formula, system, functional, remark, equilibrium charge state with E_F = E_VBM of InP [e], "q(E_F = E_CBM), InP [e]"
O vacancy near the Al₂O₃/In-terminated InP(001) interface, "1.1 Å into the amorphous Al2O3 from interface 1, the upper cation-terminated (001) face of InP against Al2O3, at a site bonded to 2 Al + 1 In", HISS, one site in one model; shallow levels aren't counted; a lower structure may be missing, 2, 0.00